Computed values

crystal	case	theory	remark	result
ligand-elimination step MoBr* + H* → Mo* + HBr* on Mo(110)	-	rev-vdW-DF2	this method missed its lab check; only an estimate, as no saddle converged; the top lies below the separated reactants or products	activation energy E_a (reference: reactants adsorbed separately) 1.78 eV
the reaction H2* + F* → HF* + H* on Ru(0001) precovered with 5.9 I per nm²	1.02 nm² cell	optB88-vdW//rev-vdW-DF2	the same calculation in rev-vdW-DF2 missed its lab check on clean surfaces' barriers; the barrier may be too high, as the path starts above the reactants' lowest state	activation energy E_a (reference: reactants adsorbed separately) 0.90 eV; reverse reaction barrier with respect to separately adsorbed products 0.62 eV; TS energy shift, covered minus clean surface, gas-referenced 0.44 eV